DFT results

compound	space group	method	result
ordered Zr0.5Ti0.5Si	Pmn21	PBEsol	lowest optical phonon at the zone centre (negative if imaginary) 159.6 cm⁻¹; electron-phonon coupling constant λ 0.130; electrons' mean free path at 300 K 15.31 nm
Ir2Cu2Ni	C2/m	r2SCAN	lowest optical phonon at the zone centre (negative if imaginary) 68.83 cm⁻¹
Ag2TeBr6	R-3	rVV10	lowest optical phonon at the zone centre (negative if imaginary) 22.39 cm⁻¹
Mo3NbW	R3m	HSE06	lowest optical phonon at the zone centre (negative if imaginary) 180.1 cm⁻¹